Calculations on tetragonal Sn₃SeTe₂ in I4/mmm with WC yield an E_form of -0.32 eV atom⁻¹.
With r2SCAN, we obtain for tetragonal Al₂BP₂As in I4̄m2 a calculated minimum direct band gap of 1.131 eV.